First-principles data

We ran r2SCANh on W15Sc16N48Te (#146) and found that its mean atomic volume is 11.5 Å3/atom.
When W2Ta2O11 (#166) is calculated with r2SCAN+rVV10, the incompressibility is 59 GPa.
When the (110) facet of Ta5As4 (#87) is calculated with r2SCAN meta-GGA (remark: on (110), nearest to Ta), the activation barrier Ea for H2(ads) dissociation calculated with the r2SCAN functional is 0.43 eV, the activation barrier Ea for dissociative adsorption of H2(g) calculated with the r2SCAN functional is 0.1 eV, the r²SCAN co-adsorption energy of adjacent H2 fragments is -0.24 eV and the ETS for H2 dissociation in r2SCAN is 0.10 eV.
We ran r2SCAN meta-GGA on the (001) facet of monoclinic Al13Co4 (#12) (nonmagnetic calculation) and found that its surface formation energy is 1.42 J m-2.